Ge2Si2C (Imm2, orthorhombic), point defect B_Si (site 1 of 4), site fraction 1/20 | HSEsol | N(E) within ~0.4 eV of E_F: 0.074 states/eV per atom
CaLa3Se4 (Cmmm, orthorhombic), point defect P_Se (next to 2 Ca and 4 La), site fraction 1/16 | DFT-PBEsol | N(E) within ~0.4 eV of E_F: 0.493 states/eV per atom